DFT results

When gaseous SiMe2(NiPr2)⁻ (singlet, anion of: (diisopropylamido)dimethylsilicon) is calculated with ωB97X-D3(BJ), the Hirshfeld atomic charge of Si is -0.06 e, the Hirshfeld charge q(CH3) of each methyl ligand is -0.26 e and the Hirshfeld charge on the diisopropylamido ligand is -0.41 e. We ran r2SCAN+rVV10 on a C atom (in C12H31N4W; bonded to 3 H and N; C-N 1.47 Å; one of 2 alike) of reacted W(NtBu)2(NMe2)2 (turned into C12H31N4W (with H from the slab, on O)) on SiO2(0001) (α-quartz, 9.7 geminal silanols/nm²) (coverage = 0.70/nm2) (remark: other products may be lower) and found that its C–H bond length is 1.09 Å and its height above the topmost non-hydrogen atom of the adsorbate-free surface is 2.6 Å. We ran r2SCAN-D4/SMD//B3LYP-D4 on the aqueous Si(OH)3-Cl + HF2⁻ reaction (Si-Cl bond broken) (microsolvated by 3 extra waters, 1 mol/L etchant, associative route) (remark: this method missed its lab check) and found that its overall free-energy barrier ΔG‡ (25 °C, largest climb from the reactants or any earlier minimum) is 28.0 kJ/mol and its per-bond log10 TST rate (rate in s⁻¹) for 1 M etchant at T = 25 °C is 7.9. When an In atom (neighbours O at 2.04, 2.09, 2.14 and 2.17 Å; nearest metal Zn at 3.25 Å; 2.22 Å from the defect) at an O vacancy (charge +2; the missing O was bonded to 2 In and 1 Ga; nearest metals In at 2.2 Å, Ga at 2.7 Å, Zn at 2.7 Å, In at 2.7 Å and Zn at 3.0 Å) in amorphous In-Ga-Zn-O (In:Ga:Zn = 2:1:1) is calculated with HSE06 ΔSCF on r2SCAN geometries (remark: not checked against measurements; a learned potential made the glass; without the cell's charged background, about 0.2 eV higher per unit of positive charge), the In 3d chemical shift in binding energy, referenced to the average of all In sites in the defect-free film is 0.92 eV.